DFT results

Crystal, Symmetry, Method, Remark, Formation energy [eV/atom]
Ti4S4TeSe3, #156, r2SCAN+D3(BJ)-ATM+SOC, doubtful: it includes the strain energy of another functional's geometry, -1.4